## TiRu2 (space group Cmmm)
DFT (PBEsol) results
softest optical mode frequency at q = 0 (negative if unstable): 105.3 cm-1

## Ta2W3Mn (space group R-3m), keeping the Ta2V3Mn lattice
DFT (PBEsol) results
softest optical mode frequency at q = 0 (negative if unstable): 122.2 cm-1